Computed values

* bare amorphous InGaZnO4, surface Zn atom (bonded to 3 O, and to Cl of the adsorbate; 1.5 Å below the adsorbate-free surface's top heavy atom; one of 2 alike) beside reacted HCl (split into Cl (on Zn) and H (on O)), coverage 0.86 per nm²: r2SCAN+rVV10 (remark: one small patch, and a learned potential made the glass; other products may be lower) smallest bonded Zn–O distance 1.95 Å, max. Zn-O bond distance 2.05 Å, length of the Zn-Cl bond to the adsorbed species 2.31 Å
* bare wurtzite ZnO(10-10) surface, surface Zn atom (bonded to 2 O, and to N of the adsorbate; 0.2 Å above the adsorbate-free surface's top heavy atom) beside the adsorbed product of the step Hf(NMe2)4 → Hf(NMe2)3* + NMe2*, at a coverage of 0.75/nm²: r2SCAN+rVV10 (remark: the product may have lower forms) smallest bonded Zn–O distance 1.94 Å, max. Zn-O bond distance 2.00 Å, length of the Zn-N bond to the adsorbed species 1.91 Å